KAgHfS3 [Cmcm] was studied in hybrid DFT (HSE06), where its average volume per atom equals 23.1 Å³ per atom.

RbTlS [P3m1] was studied in MACE-MPA-0+D3(BJ) (machine-learned potential), where its average volume per atom equals 33.5 Å³ per atom.

Within PET-OMat-S (machine-learned potential), Co4Al3Si [R3] is found to have an average volume per atom of 11.7 Å³ per atom.

Within r2SCAN+D3(BJ), Hf2ZrNbS8 [Pm] is found to have an average volume per atom of 21.6 Å³ per atom.

Ta2W5 [C2/m] was studied in DFT (PBEsol), where its average volume per atom equals 16.1 Å³ per atom.

Tl2SeI4 [I4/mmm] was studied in DFT (r2SCAN), where its average volume per atom equals 42.4 Å³ per atom.

Within hybrid DFT (HSE06), ScAuZn [P-62m] is found to have an average volume per atom of 18.2 Å³ per atom.

D019 Ti3Sn was studied in DFT (r2SCAN), where its average volume per atom equals 17.8 Å³ per atom.

Ag6NbSbSe6Te2 [R3m] was studied in DFT (PBEsol), where its average volume per atom equals 31.3 Å³ per atom.

HfTiNi8 [P4/m] was studied in SevenNet-l3i5 (machine-learned potential), where its average volume per atom equals 12.0 Å³ per atom.

Within BEEF-vdW, Ru3Pd4 [C2/m] is found to have an average volume per atom of 14.9 Å³ per atom.

Hf3ZnO [Cmcm] was studied in DFT (r2SCAN), where its average volume per atom equals 16.2 Å³ per atom.

Within DFT (r2SCAN), HoOF [R-3m] is found to have an average volume per atom of 13.1 Å³ per atom.

Within optB88-vdW, Au2Cl3F [C2] is found to have an average volume per atom of 23.0 Å³ per atom.

MnTe2S6 [C2/m] was studied in r2SCAN+rVV10, where its average volume per atom equals 23.0 Å³ per atom.

Within PET-OMat-S (machine-learned potential), KGeVCl6 [P312] is found to have an average volume per atom of 29.3 Å³ per atom.